Computed values

compound	space group	case	functional	remark	result
Ge₃N₈Sn₃	R3̄m, #166	-	PBE	doubtful	hole eff. mass (directional harmonic avg.) 1.164 mₑ
Cd₂Mg₃Te₆Zn	Cm, #8	-	GLLB-SC	-	hole eff. mass (directional harmonic avg.) 0.309 mₑ
Cd₃HgTe₅Zn	Cm, #8	-	PBE+D3(BJ)	-	hole eff. mass (directional harmonic avg.) 0.115 mₑ
As₂Se₃	-	2D form	LDA	-	hole eff. mass (directional harmonic avg.) 0.395 mₑ
Ga₂SSe	C2/m, #12	2D form, 1L	r²SCAN+D3(BJ)	doubtful	hole eff. mass (directional harmonic avg.) 3.171 mₑ
ScInN2	R-3m	-	LDA	-	hole eff. mass (directional harmonic avg.) 0.407 mₑ
As₃Ca₁₂N₄P	Pm, #6	-	PBE	-	hole eff. mass (directional harmonic avg.) 0.298 mₑ; mixing enthalpy with respect to Pnma Ca₃NAs and Pnma Ca₃NP 1.920 meV per atom
InTe₅Tl	I4̄, #82	-	PBEsol	-	hole eff. mass (directional harmonic avg.) 0.209 mₑ; G_VRH 14.28 GPa; Hill-averaged Young's modulus 34.61 GPa; ω_max(Γ) of the simulation cell 173.6 cm^-1; mixing enthalpy with respect to I4/m In₂Te₅ and I4/m Tl₂Te₅ 1.170 meV per atom; polycrystalline Poisson's ratio ν (Hill average) 0.212
ZrSnS4	Imma	-	PBEsol	doubtful: the gap is so narrow that the bands may be inverted	hole eff. mass (directional harmonic avg.) 0.596 mₑ
CdI2-type Se₂Sn	-	2D form, 2-layer slab	rev-vdW-DF2	-	hole eff. mass (directional harmonic avg.) 0.331 mₑ
S₅Se₃Sn₄	Cm, #8	-	LDA	-	hole eff. mass (directional harmonic avg.) 0.677 mₑ
Ba₆BiNa₂O₁₂Sb	R3̄, #148	-	PBE+D3	-	hole eff. mass (directional harmonic avg.) 2.474 mₑ
Al₄InP₃Sb₂	Cm, #8	-	PBE	doubtful	hole eff. mass (directional harmonic avg.) 0.232 mₑ
Ge2NBr	Pmn21	sheet, 1 layer	rev-vdW-DF2	doubtful	hole eff. mass (directional harmonic avg.) 0.843 mₑ
ClGaTe	Pnnm, #58	2D form, 3-layer slab	PBE+D3(BJ)	-	hole eff. mass (directional harmonic avg.) 0.311 mₑ
AlGa₃In₄S₄Se₄	Pm, #6	-	r²SCAN+D4	-	hole eff. mass (directional harmonic avg.) 0.338 mₑ
Li2CdSiO4	C2221	-	PBE	doubtful	hole eff. mass (directional harmonic avg.) 2.735 mₑ
Cs3KAg4O4	Imm2	-	LDA	doubtful	hole eff. mass (directional harmonic avg.) 2.728 mₑ
InGaN2	Cm	-	r2SCAN	-	hole eff. mass (directional harmonic avg.) 0.273 mₑ
γ-GaSe	-	2D form, 2-layer slab	GLLB-SC	-	hole eff. mass (directional harmonic avg.) 2.935 mₑ
AlGa₄InN₆	Cm, #8	-	PBEsol	-	hole eff. mass (directional harmonic avg.) 0.480 mₑ; G_VRH 94.44 GPa; Hill-averaged Young's modulus 240.9 GPa; ω_max(Γ) of the simulation cell 718.7 cm^-1; mixing enthalpy with respect to Cm InGa₅N₆ and Cm InAl₅N₆ 7.134 meV per atom
CdS₂Se₂Zn₃	Pm, #6	-	PBEsol	-	hole eff. mass (directional harmonic avg.) 0.295 mₑ; mixing enthalpy with respect to Pmn21 Zn₂SeS and Pmn21 Cd₂SeS 8.770 meV per atom
GeHfO₆SnZn	R3, #146	-	LDA	-	hole eff. mass (directional harmonic avg.) 2.338 mₑ
ClNZr	R3̄m, #166	2D form, 2-layer slab	rev-vdW-DF2	-	hole eff. mass (directional harmonic avg.) 1.510 mₑ